Calculations on Al3As2Sb [Imm2] (+1% uniaxial strain along [010]) with PBEsol (remark: without LO-TO splitting) yield a top optical phonon of 348 cm-1.
Calculations on TaWTe4 [P-6m2, no. 187] (+2.25% shear strain between [1-100] and [0001]) with rev-vdW-DF2 yield a mean distance to the nearest neighbour of 2.768 Å, a shortest distance from Ta to its first shell of neighbours of 2.788 Å and a longest distance from Ta to its first shell of neighbours of 2.795 Å.
Calculations on Si5GeN8 [Pm] (-1.5% biaxial strain in the (001) plane) with PBE yield a lattice constant a of 7.603 Å, a lattice constant b of 2.910 Å, a lattice constant c of 7.778 Å, a density of 3.593 g/cm³, a mean distance to the nearest neighbour of 1.740 Å and a shortest distance from Si to its first shell of neighbours of 1.724 Å.
With HSE06@PBE, we obtain for GeSi3O8 [Immm] a calculated smallest direct gap of 5.891 eV.
Calculations on Cd2MnS2Se [P3m1, no. 156] with SevenNet-l3i5 (machine-learned potential) (remark: not the ground state; without LO-TO splitting) yield a top optical phonon of 266 cm-1.
With PW91, we obtain for NaScHf2O6 [I-42m, no. 121] (remark: doubtful: it includes the strain energy of another functional's geometry) an energy of formation of -3.22 eV/atom.
With PBEsol, we obtain for a 2D sheet of NbTe2 (remark: without LO-TO splitting) a top optical phonon of 277 cm-1.
With HSEsol, we obtain for SrZrO3 [Imma] a calculated band gap of 2.63 eV.
Calculations on MgCd2Zn2O5 [R3m, no. 160] with MACE-MPA-0 (machine-learned potential) yield an elastic constant C44 of 18.60 GPa.
With SevenNet-0 (machine-learned potential), we obtain for Ge3SiO8 [Imm2, no. 44] a volume of 9.3 Å³/atom.
Calculations on Hf3TiN4 [Pmm2, no. 25] (-1.5% uniaxial strain along [001]) with PET-OMat-S (machine-learned potential) yield an energy relative to the unstrained cell of 3.407 meV/atom and a uniaxial stress, positive in tension of -6.348 GPa.
With PBEsol, we obtain for PbAl2ZrO6 [P4/mmm, no. 123] (at 12 GPa) a lattice constant a of 3.633 Å, a lattice constant c of 7.329 Å, a density of 7.696 g/cm³, a mean distance to the nearest neighbour of 1.958 Å, a shortest distance from Pb to its first shell of neighbours of 2.569 Å and a longest distance from Pb to its first shell of neighbours of 2.767 Å.
Calculations on BaAs2 [P6/mmm, no. 191] with PBE+D3 yield an energy of formation of -0.78 eV/atom.
Calculations on Ni4Si3Ge [Pm] with PET-OMat-S (machine-learned potential) (remark: without LO-TO splitting) yield a top optical phonon of 392 cm-1.
Calculations on anti-Ruddlesden-Popper Sr4Sb2O [I4/mmm, no. 139] with PBE yield a volume of 31.1 Å³/atom.
Calculations on ZnIn2Se4 [Ama2] with PBE+D3(BJ) yield a hole mass (harmonic mean over directions) of 0.263 m_e and an energy relative to the I-4 order of 13.53 meV/atom.